Compound & Case & Theory & Remark & Result \\
\hline
OH-covered m-HfO$_{2}$(-111) with 2.3 nm⁻² on-top and 2.3 nm⁻² bridge-bonded OH, after one-for-one F-for-OH exchange of 4.6 OH nm⁻² & reaction OH(surface) + HF(g) → F(surface) + H2O(g), A = 1.31 nm² per surface cell & rev-vdW-DF2//r2SCAN+rVV10 & not checked against measurements & mean ΔE$_{rxn}$ from zero up to this coverage -0.39 eV; average ΔE of reaction over the coverage range from 3.1 per nm² to the present coverage -0.31 eV \\
attack by H$_{2}$O$_{2}$, with retention of its O–O bond, that ruptures the Ti–O bond of a Ti(OH)$_{3}$-OTi(OH)$_{3}$ cluster representing TiO$_{2}$ in aqueous medium & 3 additional explicit waters, etchant concentration 1 mol/L, via initial coordination of the entering group to the metal & ωB97M-V/SMD//B3LYP-D4 & this method missed its lab check; the metal has fewer neighbors than in many solids, so may react far more easily than its film; the metal may hold too few waters; ωB97M-V's barriers on metals are below measured ones; forms with a further bridge, which can be much lower, were left out & gas-phase electronic contribution to ΔG‡ at 25 °C -58.8 kJ mol⁻¹; solvation contribution to the Gibbs free energy of activation (implicit solvent, 25 °C) 58.6 kJ mol⁻¹; ZPE correction to the activation free energy at 25 °C 1.6 kJ mol⁻¹; ΔH$_{therm}$ contribution to ΔG‡(25 °C) -6.3 kJ mol⁻¹; ΔG‡ − ΔH‡ at 25 °C (entropic term, −TΔS‡) 66.7 kJ mol⁻¹ \\
InGaZnO$_{4}$ (amorphous, low density, 5.24 g/cm³) & O atom (bonded to 1 Ga and 2 Zn; 3.46 Å from the defect) at interstitial H (charge +1; as a hydroxyl; nearest metals Ga at 2.4 Å, Zn at 2.5 Å, Ga at 2.7 Å, Ga at 3.4 Å and Zn at 3.5 Å) & r²SCAN & such values missed their lab check; a learned potential made the glass & NQCC C_Q for ¹⁷O 5.02 MHz; η (EFG) 0.10 \\
surface reaction NHN_ads → N$_{2}$_ads + H_ads on single-crystal W(110) & - & optB88-vdW//rev-vdW-DF2 & the same calculation in rev-vdW-DF2 missed its lab check & activation energy from the adsorbed reactant 1.25 eV \\